Compound	Case	Method	Remark	in-plane infrared intensity Ix + Iy per cell [km/mol]
H/Si(001)-(2×1) (fully covered apart from the reacting sites)	band of the rock of AsH2 bonded to Ge (one mode per cell) at the reacting site after the step AsH3(g) → AsH2* + H* (at the two atoms of one dimer (bare Ge and bare Ge)), 2.4 nm² per periodic cell	DFT (PBEsol)	not checked against measurements; the product may have lower forms; rough, from few k-points	59